| Compound | Symmetry | Method | B0 [GPa] |
|---|---|---|---|
| TmWC2 | Pnma | r2SCAN | 225 |
| Ca2O4Ru | Pbca, orthorhombic | r2SCAN+rVV10 | 151 |